Calculated properties

We ran r2SCAN on Y$_2$ZrO$_5$ in C2/m (temperature: 300) and found that its lattice contribution to the thermal conductivity at room temperature, maximized over direction (Boltzmann equation, r2SCAN functional) is 4.60 W/m·K, its isotopically pure average lattice thermal conductivity at room temperature (r2SCAN, BTE) is 3.66 W/m·K, its 4ph scattering rate Γ$_{4ph}$ normalised by the total rate for heat-carrying modes at room temperature (BTE with r2SCAN force constants) is 13.0 %, its κ-weighted median phonon MFP (r2SCAN, BTE, 300 K) is 23.2 nm, its a-axis lattice thermal conductivity at room temperature (r2SCAN, phonon BTE) is 3.47 W/m·K and its κ$_L$ along b at room temperature (r2SCAN, phonon BTE) is 4.60 W/m·K.

We ran TASK on spinel CdIn$_2$S$_4$ and found that its calculated TASK band gap indirectness (E$_{dir}$ − E$_g$) is 0.15 eV.

When BaVO$_3$ in Pm$\bar{3}$m is calculated with r2SCAN, the absolute reflectance anisotropy between polarizations at 633 nm is 0 points, the imaginary part of the interband dielectric function averaged over 800–2500 nm is 0.1, the volume-normalized absorption cross-section of a small spherical particle in water, averaged over λ = 700–1350 nm is 16.6 μm² per μm³ and the volume-normalized absorption cross-section of a small spherical particle in water, averaged over λ = 400–700 nm is 5.7 μm² per μm³.

When Mg$_2$CoNb$_2$O$_8$ in C2/c is calculated with r2SCAN+U, with HSE06's ε∞, the highest Γ-point phonon frequency including LO–TO splitting is 865 1/cm.